First-principles data

1. gas-phase reaction TiCp(NMe2)3 + H2O → TiCp(NMe2)2(OH) + HNMe2: transition-state theory on r2SCAN-D4//PBE0-D3(BJ) (remark: not checked against measurements; the barrier from the reactants' complex may be much higher) log10 of the effective first-order rate constant in s⁻¹ for 100 Pa of coreactant at 200 °C -0.7, log10 of the effective first-order rate constant in s⁻¹ for 100 Pa of coreactant at 300 °C -0.3, log10 of the effective first-order rate constant in s⁻¹ for 100 Pa of coreactant at 400 °C -0.1